Calculated properties

r2SCAN gives Ir substituting for Pt in CoPtNi [P3m1] (1 in 9) (remark: doubtful: it includes the strain energy of another functional's geometry) a substitution energy of 0.17 eV.

LDA (VWN) predicts that the (1 1 1) surface plane of fcc nickel (8.1 Å film) (remark: doubtful: it includes the strain energy of another functional's geometry) has a surface energy of 2.49 J/m². In the lab, Ni (Fm-3m) shows a mean surface energy of 1.82 J/m².

LDA gives the (010) surface of TiCoNi2Si2 [Pmc21] (6.8 Å film) a surface energy of 2.61 J/m².

PBE+D3(BJ) gives the (11-20) surface plane of CGeSi2 [P3m1] (5.2 Å film) (remark: doubtful: it includes the strain energy of another functional's geometry) a surface energy of 0.87 J/m².

r2SCAN+D3(BJ) predicts that a neutral Cd vacancy in α-cadmium(II) sulfate (24-atom cell) has a net spin moment of the cell of 2 μB and a largest spin moment on one atom of 0.299 μB.

HSE06 predicts that an In atom occupying a Ge lattice site (site 2 of 3) in Ge3N8Si2Sn [Pm] (1 in 6) has a computed widest gap near the Fermi level of 2.582 eV, a computed gap between filled and empty levels of 0.055 eV, a net spin moment of the cell of 1 μB and a largest spin moment on one atom of 0.417 μB.

SevenNet-l3i5 (machine-learned potential) gives the (1 1 0) surface plane of BCa3N3 [P4/mmm] (10.1 Å film) a surface energy of 0.53 J/m².

MACE-MPA-0+D3(BJ) (machine-learned potential) gives a freestanding sheet of BiI6Sb [R3] (1 layer) a formation energy of -0.70 eV per atom.

PBE predicts that Cd5HgTe6 [P3m1] has a computed widest gap near the Fermi level of 0.214 eV and a computed gap between filled and empty levels of 0.214 eV.

SCAN predicts that tetragonal barium tin tetrafluoride has a mean electron effective mass of 0.63 electron masses.

revPBE predicts that GeSi [Cm] has a computed widest gap near the Fermi level of 0.570 eV and a computed gap between filled and empty levels of 0.570 eV. In the lab, Si0.5Ge0.5 (alloy, amorphous) shows an optical gap of 1.45 eV (film, hydrogenated a-Si,Ge:H, about 50 at.% Ge, glow discharge, Tauc plot).

LDA gives As2Ga3InSb2 [P3m1] (under +1.6% of biaxial strain in the (0001) plane) a computed gap between filled and empty levels of 0.000 eV.

PBE gives S3SeW2 [P3m1] a computed widest gap near the Fermi level of 0.825 eV and a computed gap between filled and empty levels of 0.825 eV.

r2SCAN gives the neutral Si self-interstitial in CaSi8Sr3 [R32] (24-atom cell, from the pure elements) a formation energy of 2.50 eV.

PBEsol predicts that a P atom occupying a Ge lattice site in GeSi3 [P-4m2] (1 in 8) has a lattice constant a of 3.867 Å, a lattice constant c of 5.487 Å, a mean distance from the doped site to its 4 nearest neighbours of 2.338 Å and a change in volume per atom of -1.211 %.

r2SCAN+rVV10 gives the (111) surface of α-Sn [Fd-3m] (7.6 Å film, hydrogen-capped) an electron affinity of 4.33 eV.

MACE-MPA-0 (machine-learned potential) gives inverse perovskite potassium auride oxide a shear modulus (Hill average) of 10.85 GPa, a Young's modulus (Hill average) of 27.08 GPa, an elastic constant C11 of 36.95 GPa, an elastic constant C12 of 8.41 GPa and an elastic constant C44 of 9.02 GPa.

HSE06 predicts that Cd2MgSeTe2 [P3m1] has a computed widest gap near the Fermi level of 1.659 eV and a computed gap between filled and empty levels of 1.659 eV.

PBEsol gives the (1 0 1) surface plane of phi-AgIn2 [I4/mcm] (8.7 Å film) a work function of 4.07 eV.

PBEsol gives a neutral I vacancy in a sheet of CIY (24-atom cell) a density of states within about 0.4 eV of the Fermi level of 0.287 states/eV per atom.

PBE gives Pb substituting for Zr (site 2 of 4) in HfZr7N8 [C2/m] (1 in 14) a density of states within about 0.4 eV of the Fermi level of 0.330 states/eV per atom.

PBE+D3 predicts that the (0001) surface plane of phenacite-type trigermanium tetranitride (7.8 Å film) (remark: doubtful: it includes the strain energy of another functional's geometry) has a surface energy of 2.11 J/m².

PBE+D3(BJ) predicts that a sheet of 1T-TiTe2 [P-3m1] (4 layers) has a mean distance to the nearest neighbour of 2.750 Å, a height between the outermost atoms of 22.78 Å and a mean spacing of the layers of 6.421 Å.

PBEsol+D3(BJ) predicts that Al4As3P [P-43m] (remark: doubtful) has a static dielectric constant of 11.1.